At the Tsu-Esaki tunnelling with the PBEsol/HSE06 barrier and PBEsol band mass level, HfN on 2.5 nm HfO2 and 0.5 nm SiO2, oxygen plane with 3 C, contact plane with 2 Ta and 2 W, second plane with 1 C shows a base-10 logarithm of the gate leakage current density of -6.48 A/cm².